compound & space group & system & functional & remark & result \\
\hline
EuMn2Bi2 & #164 & - & PBEsol & not the ground state & net magnetic moment 3.10 μB/atom \\
MgRh5 & P-62m & +2% biaxial strain in the (0001) plane & r²SCAN+D3(BJ) & - & density of states within about 0.2 eV of the Fermi level 1.115 states/eV per atom; energy relative to the unstrained cell 13.49 meV/atom; mean in-plane stress, positive in tension 7.460 GPa \\
GaAl3P2As2 & #35 & - & HSE12 & - & calculated band gap 2.15 eV \\
SnSi3 & P3m1 & +1.5% biaxial strain in the (0001) plane, other dimensions held & TASK & - & calculated smallest direct gap 0.628 eV \\
Mo2RhPt & Pmmm & - & LDA & - & density of states within about 0.2 eV of the Fermi level 0.744 states/eV per atom; mean Fermi velocity 4.283 10⁵ m/s \\
LaAgPt2Tl2 & #66 & - & r2SCAN & - & density of states within about 0.4 eV of the Fermi level 0.611 states/eV per atom \\
Sc3SiC & #221 & - & r2SCAN & without LO-TO splitting & highest zone-center phonon frequency 559 cm-1 \\
BaTl2Te4 & #66 & - & r²SCAN+D3(BJ) & doubtful: it includes the strain energy of another functional's geometry & formation energy -0.71 eV/atom \\